First-principles data

r2SCAN meta-GGA predicts that Sc2VCo2 in C2/c has a ρλ along the worst axis of 32.4 ×10⁻¹⁶ Ω m² and a current spin polarization of -15 %.